Calculated properties

trigonal ZnHgS₂ (zinc mercury sulfide) (P3m1)
functional: PBEsol
heat of formation: -0.48 eV per atom

TiP-type ZrAs, starting from the P63/mmc structure
functional: LDA
heat of formation: -1.26 eV per atom

monoclinic VGe₂I₆ (C2/m)
functional: r²SCAN
remark: doubtful: it includes the strain energy of another functional's geometry
heat of formation: -0.65 eV per atom

TaNi2Al (P4/mmm)
functional: r²SCAN
heat of formation: -0.43 eV per atom

2H-WSe₂ (P6₃/mmc)
functional: PET-OMat-S+D3(BJ) (machine-learned potential)
heat of formation: -0.56 eV per atom
experiment: formation enthalpy = -185.3 kJ/mol (298 K)

Sc3RuRh2 (P-3m1)
functional: PBEsol
heat of formation: -0.86 eV per atom

tetragonal intermetallic MnNiAl (P4/nmm)
functional: rMS-RPBEl
heat of formation: -0.29 eV per atom

tetragonal intermetallic NbAu₃ (P4/mmm)
functional: PBEsol
heat of formation: -0.14 eV per atom

monoclinic Ga₂In₂As₂PSb (P2)
functional: r²SCAN
heat of formation: -0.33 eV per atom

rhombohedral Sn₂Si₃Ge₅ (R3m)
functional: HSE06
remark: doubtful: it includes the strain energy of another functional's geometry
heat of formation: 0.09 eV per atom

cubic intermetallic NbRu₂In (Fm3̄m)
functional: rev-vdW-DF2
heat of formation: -0.22 eV per atom

tetragonal intermetallic CaZnGa₂Al (I4̄m2)
functional: BLYP
heat of formation: -0.39 eV per atom